compound; space group; system; theory; remark; result
tantalum trialuminide (TaAl3); I4/mmm; D022 structure, under a constant hydrostatic pressure of 4 GPa, in shear on (001) along [010], other stresses relaxed, stress and strain counted from the hydrostatic state; RPBE; past the first instability in r2SCAN; "true shear stress (at 24.5% shear strain) 17.6 GPa; true shear stress (at 28% shear strain) 18.1 GPa; true shear stress (at 31.5% shear strain) 17.6 GPa"
PtAl2; Fm-3m; fluorite-type structure, in shear on (001) along [110], other stresses relaxed; RPBE; -; "true shear stress (at 1.4% shear strain) 0.63 GPa; true shear stress (at 3.5% shear strain) 1.47 GPa; true shear stress (at 7% shear strain) 2.98 GPa"
titanium trialuminide (TiAl3); I4/mmm; D022 structure, in shear on (001) along [010], other stresses relaxed; r2SCAN; -; "true shear stress (at 1.4% shear strain) 1.47 GPa; true shear stress (at 3.5% shear strain) 3.66 GPa; true shear stress (at 7% shear strain) 7.18 GPa; true shear stress (at 10.5% shear strain) 10.4 GPa; true shear stress (at 14% shear strain) 13.1 GPa; true shear stress (at 17.5% shear strain) 15.1 GPa"
InAs; F-43m; under a constant hydrostatic pressure of 8 GPa, in shear on (111) along [11-2], other stresses relaxed, stress and strain counted from the hydrostatic state; RPBE; -; "true shear stress (at 1.4% shear strain) 0.25 GPa; true shear stress (at 3.5% shear strain) 0.59 GPa; true shear stress (at 7% shear strain) 1.09 GPa; true shear stress (at 10.5% shear strain) 1.47 GPa; true shear stress (at 14% shear strain) 1.76 GPa; true shear stress (at 17.5% shear strain) 1.96 GPa"
cobalt aluminide (CoAl); Pm-3m; in shear on (123) along [-1-11], other stresses relaxed; r2SCAN; -; "true shear stress (at 1.4% shear strain) 1.67 GPa; true shear stress (at 3.5% shear strain) 3.90 GPa; true shear stress (at 7% shear strain) 6.98 GPa; true shear stress (at 10.5% shear strain) 9.45 GPa; true shear stress (at 14% shear strain) 11.4 GPa; true shear stress (at 17.5% shear strain) 12.8 GPa"
beryllium telluride (BeTe); F-43m; in shear on (111) along [1-10], other stresses relaxed; PBEsol; -; "true shear stress (at 1.4% shear strain) 0.48 GPa; true shear stress (at 3.5% shear strain) 1.20 GPa; true shear stress (at 7% shear strain) 2.34 GPa; true shear stress (at 10.5% shear strain) 3.39 GPa; true shear stress (at 14% shear strain) 4.32 GPa; true shear stress (at 17.5% shear strain) 5.11 GPa"
CuBe; Pm-3m; in shear on (112) along [-1-11], other stresses relaxed; RPBE; the structure may change to another form before the highest stress; "true shear stress (at 22.8% shear strain) 3.85 GPa; true shear stress (at 24.5% shear strain) 3.91 GPa; true shear stress (at 28% shear strain) 4.20 GPa; true shear stress (at 31.5% shear strain) 4.09 GPa; true shear stress (at 35% shear strain) 3.83 GPa"
Hf; P63/mmc; in shear on (0001) along [2-1-10], other stresses relaxed; PBEsol; -; "true shear stress (at 1.4% shear strain) 0.74 GPa; true shear stress (at 3.5% shear strain) 1.81 GPa; true shear stress (at 7% shear strain) 3.39 GPa; true shear stress (at 10.5% shear strain) 4.60 GPa; true shear stress (at 14% shear strain) 5.39 GPa; true shear stress (at 17.5% shear strain) 5.60 GPa"
copper dialuminide (CuAl2); I4/mcm; C16 structure, in shear on (110) along [001], other stresses relaxed; RPBE; -; true shear stress (at 21% shear strain) 5.92 GPa
ZrSi2; Cmcm; C49 structure, axes c < a < b, in shear on (010) along [001], other stresses relaxed; RPBE; -; "true shear stress (at 1.4% shear strain) 1.41 GPa; true shear stress (at 3.5% shear strain) 3.53 GPa; true shear stress (at 7% shear strain) 6.97 GPa; true shear stress (at 10.5% shear strain) 10.1 GPa; true shear stress (at 14% shear strain) 12.6 GPa; true shear stress (at 17.5% shear strain) 13.6 GPa"
nickel disilicide (NiSi2); Fm-3m; fluorite-type structure, in shear on (001) along [100], other stresses relaxed; r2SCAN; -; "true shear stress (at 19.2% shear strain) 11.0 GPa; true shear stress (at 20.1% shear strain) 10.9 GPa; true shear stress (at 21% shear strain) 10.8 GPa; true shear stress (at 24.5% shear strain) 11.2 GPa; true shear stress (at 28% shear strain) 11.0 GPa; true shear stress (at 31.5% shear strain) 10.8 GPa"
magnesium fluoride (MgF2); P42/mnm; rutile-type structure, in shear on (001) along [010], other stresses relaxed; RPBE; -; "true shear stress (at 1.4% shear strain) 0.68 GPa; true shear stress (at 3.5% shear strain) 1.69 GPa; true shear stress (at 7% shear strain) 3.37 GPa; true shear stress (at 10.5% shear strain) 5.02 GPa; true shear stress (at 14% shear strain) 6.60 GPa; true shear stress (at 17.5% shear strain) 8.13 GPa"
Mo3Al; Pm-3n; Cr3Si-type structure, in shear on (001) along [010], other stresses relaxed; r2SCAN; -; "true shear stress (at 1.4% shear strain) 1.57 GPa; true shear stress (at 3.5% shear strain) 3.90 GPa; true shear stress (at 7% shear strain) 7.70 GPa; true shear stress (at 10.5% shear strain) 11.3 GPa; true shear stress (at 14% shear strain) 14.7 GPa; true shear stress (at 17.5% shear strain) 17.6 GPa"
silica (SiO2); P41212; α-cristobalite structure, in shear on (011) along [100], other stresses relaxed; RPBE; -; "true shear stress (at 1.4% shear strain) 0.49 GPa; true shear stress (at 3.5% shear strain) 1.23 GPa; true shear stress (at 7% shear strain) 2.44 GPa; true shear stress (at 10.5% shear strain) 3.62 GPa; true shear stress (at 14% shear strain) 4.77 GPa; true shear stress (at 17.5% shear strain) 5.90 GPa"
vanadium aluminum carbide (V2AlC); P63/mmc; MAX-phase structure, in shear on (0001) along [1-100], other stresses relaxed; RPBE; -; "true shear stress (at 12.2% shear strain) 12.4 GPa; true shear stress (at 12.7% shear strain) 12.3 GPa; true shear stress (at 13.1% shear strain) 12.0 GPa; true shear stress (at 14% shear strain) 10.7 GPa"
Ni3Sn4; C2/m; Ni3Sn4-type structure, axes b < c < a, β = 105°, in shear on (010) along [001], other stresses relaxed; RPBE; -; "true shear stress (at 21% shear strain) 6.53 GPa; true shear stress (at 22.8% shear strain) 6.43 GPa; true shear stress (at 24.5% shear strain) 6.14 GPa"
molybdenum phosphide (MoP); P-6m2; WC-type structure, in shear on (0001) along [1-100], other stresses relaxed; PBEsol; -; true shear stress (at 21% shear strain) 22.4 GPa
gallium phosphide (GaP); F-43m; in shear on (111) along [-1-12], other stresses relaxed; r2SCAN; -; "true shear stress (at 21% shear strain) 11.6 GPa; true shear stress (at 24.5% shear strain) 13.0 GPa; true shear stress (at 28% shear strain) 14.0 GPa; true shear stress (at 30.2% shear strain) 14.1 GPa; true shear stress (at 31.5% shear strain) 14.1 GPa; true shear stress (at 33.2% shear strain) 13.8 GPa"
Ti2AlN; P63/mmc; MAX-phase structure, in shear on (0001) along [1-100], other stresses relaxed; PBEsol; -; "true shear stress (at 1.4% shear strain) 1.89 GPa; true shear stress (at 3.5% shear strain) 4.63 GPa; true shear stress (at 7% shear strain) 8.78 GPa; true shear stress (at 8.8% shear strain) 10.3 GPa; true shear stress (at 10.5% shear strain) 11.5 GPa; true shear stress (at 12.2% shear strain) 12.0 GPa"
palladium monosilicide (PdSi); Pnma; MnP-type structure, axes b < a < c, in shear on (010) along [100], other stresses relaxed; RPBE; -; "true shear stress (at 1.4% shear strain) 1.01 GPa; true shear stress (at 3.5% shear strain) 2.46 GPa; true shear stress (at 7% shear strain) 4.65 GPa; true shear stress (at 10.5% shear strain) 6.32 GPa; true shear stress (at 14% shear strain) 7.36 GPa; true shear stress (at 17.5% shear strain) 7.75 GPa"
ScN; Fm-3m; in shear on (111) along [11-2], other stresses relaxed; r2SCAN; past the first instability in r2SCAN; true shear stress (at 52.5% shear strain) 40.9 GPa
antimony(III) telluride (Sb2Te3); R-3m; tetradymite structure, in shear on (0001) along [2-1-10], other stresses relaxed; rev-vdW-DF2; -; "true shear stress (at 1.4% shear strain) 0.28 GPa; true shear stress (at 3.5% shear strain) 0.59 GPa; true shear stress (at 4.4% shear strain) 0.68 GPa; true shear stress (at 5.2% shear strain) 0.72 GPa; true shear stress (at 6.1% shear strain) 0.70 GPa; true shear stress (at 7% shear strain) 0.67 GPa"
rhodium aluminide (RhAl); Pm-3m; in shear on (110) along [001], other stresses relaxed; r2SCAN; -; "true shear stress (at 1.4% shear strain) 1.72 GPa; true shear stress (at 3.5% shear strain) 4.25 GPa; true shear stress (at 7% shear strain) 8.10 GPa; true shear stress (at 10.5% shear strain) 11.4 GPa; true shear stress (at 14% shear strain) 14.1 GPa; true shear stress (at 17.5% shear strain) 16.0 GPa"
silicon (Si); P63/mmc; hexagonal-diamond structure, in shear on (10-10) along [-12-10], other stresses relaxed; PBEsol; -; "true shear stress (at 21% shear strain) 8.34 GPa; true shear stress (at 24.5% shear strain) 8.29 GPa; true shear stress (at 28% shear strain) 7.71 GPa"